DFT results

Within rev-vdW-DF2//r2SCAN+rVV10, SF₆ adsorbed on amorphous HfO₂ with 6.7 F per nm² (molecular adsorption, coverage 0.84 nm⁻²) (remark: not checked against measurements; one small patch, and a learned potential made the glass; the surface is metastable, as it has a lower form) is found to have an energy of adsorption, negative when adsorption is favorable of -0.36 eV.
The ligand transfer F* + GeCl4 → Cl* + GeFCl3, which hands Cl to a top Zn atom (originally bonded to 5 F) on (110) ZnF₂ (surface area of 1.65 nm² per cell) was studied in transition-state theory on RPBE//r2SCAN+rVV10 (remark: r2SCAN+rVV10 missed its lab check on barriers), where its base-10 logarithm of the forward rate per unoccupied site in s⁻¹, from the gas at 1 Torr, 150 °C equals -11.0, its base-10 logarithm of the forward rate per unoccupied site in s⁻¹, from the gas at 1 Torr, 250 °C equals -8.8 and its base-10 logarithm of the forward rate per unoccupied site in s⁻¹, from the gas at 1 Torr, 350 °C equals -7.2.
Within harmonic transition-state theory on optB88-vdW//rev-vdW-DF2, MoO₂I₂* + Al* -> MoO₂I* + AlI* on Mo (111) (remark: the same calculation in rev-vdW-DF2 missed its lab check on barriers; a bond is so stretched that an adsorbate may be little more than its pieces; the barrier may be far too high, as the path may not begin at the reactant's lowest pose) is found to have a log10 of the forward rate constant in s⁻¹ at 200 °C, per site at unit coverages of 1.5, a log10 of the forward rate constant in s⁻¹ at 300 °C, per site at unit coverages of 3.5 and a log10 of the forward rate constant in s⁻¹ at 400 °C, per site at unit coverages of 4.8.
W on the Al site in wurtzite aluminium nitride (charge -1, spin 2, about Cs symmetry, nucleus: Al with 4 N at 1.85 to 1.91 Å, 2.92 Å from the atom with the most spin, mean of 2 alike) was studied in HSE06 (remark: sensitive to the k-mesh; the isotropic part lacks core polarization), where its smallest-magnitude principal value of the ²⁷Al hyperfine tensor equals 2.23 MHz, its intermediate-magnitude principal component of A(²⁷Al) equals 4.02 MHz and its principal ²⁷Al hyperfine coupling of largest magnitude equals 6.48 MHz.
Within RPBE//rev-vdW-DF2, the reaction RhF6* → RhF5* + F* on Si-terminated MnP-type RhSi(011) (axes b < a < c) precovered with 12.6 H per nm² (1.58 nm² cell) (remark: it may split as it lands) is found to have an activation energy from the adsorbed reactant of 0.10 eV.
An O atom (neighbours Ga at 1.87 Å (which has 4 O), Zn at 1.89 Å (3 O), In at 2.08 Å (5 O); 3.74 Å from the defect) at an O vacancy holding one H (charge -1; as H on metal; the missing O was bonded to 2 In, 1 Ga and 1 Zn; nearest metals Ga at 2.1 Å, In at 2.2 Å, Zn at 2.2 Å, In at 2.4 Å and Zn at 3.2 Å) in amorphous phase of In-Ga-Zn-O with 1:3:2 cation stoichiometry was studied in LAK ΔSCF on r2SCAN geometries (remark: not checked against measurements; a learned potential made the glass; it may ionize in a larger cell; metals trap two of the electrons, and in HSE06 such forms are almost never as stable as charge +1; without the cell's charged background, about 0.2 eV higher per unit of positive charge), where its O 1s binding energy relative to the average for oxygen in the defect-free film equals -0.38 eV.
Within r2SCAN on HSE06 geometries, N on the O site paired with Ti on the Hf site in hafnium(IV) silicate [No. 141] (charge 0, spin 1/2, about Cs symmetry, nucleus: O with 1 Si at 1.62 Å and 2 Hf at 2.11 to 2.26 Å, 2.84 Å from the atom with the most spin, mean of 2 alike) (remark: the sign means little, as η is near 1) is found to have a CQ(¹⁷O) of -2.56 MHz.
Within PBEsol, polar o-HfO₂ co-doped on the cation sublattice with Sr (3.12%) and Ta (6.25%) (fully relaxed, one Hf₂₉Ta₂SrO₆₄ SQS, uniform shift-across (SA) switching path through Pbcm, O passing through the cation planes) (remark: the same calculation in r2SCAN+rVV10 missed its lab check; real films switch at far lower fields) is found to have an intrinsic coercive field from max. dE/dP along the path, forward switching of 18.9 MV/cm and an Ec,int from the path's maximum slope, backward direction of 19.8 MV/cm.